Computed values

Formula & Symmetry & Functional & Shear modulus μ [GPa] & E [GPa] & Poisson's ratio (μ) & Density ρ [g/cm³] & Bulk modulus (K) [GPa] & Universal elastic anisotropy index \\
\hline
orthorhombic Cu5Pt3 & Cmmm & r²SCAN & 60.0 & 164 & 0.37 & 14.4 & 202 & 1.5 \\
AgGa3As2Se2 & P-4m2 & r²SCAN & 28.4 & 74.1 & 0.31 & 5.44 & 63.7 & 0.41 \\